{"formula": "Ni2Si", "sg": "Pnma", "case": "Co on Ni's site, the lowest of the inequivalent sites", "xc": "optB86b-vdW on r2SCAN geometries", "remark": "not checked against measurements", "solution energy of Co relative to bulk Co and bulk Ni [eV]": 0.03}
{"formula": "hydroxylated m-ZrO₂(001) with 7.5 bridging OH groups per nm²", "case": "reaction O-H* + AlEt3 → O-AlEt2* + C2H6 (first ligand exchange), 1.07 nm² surface cell", "xc": "RPBE//r2SCAN+rVV10", "remark": "r2SCAN+rVV10 missed its lab check on barriers; the path ends above the lowest product, and the step's own rise may be far lower", "overall reaction barrier, maximum energy rise from any state to a subsequent state, including product desorption [eV]": 0.35}